- 2H-WS2, Cl-on-S substitution neighboring a N-on-S substitution, 2H structure, cell fixed at measured values, net charge 0, local symmetry C_3v: r2SCAN ⟨d(N–W)⟩ over 3 W neighbors of the defect N 1.998 Å, total spin magnetic moment 0 μ_B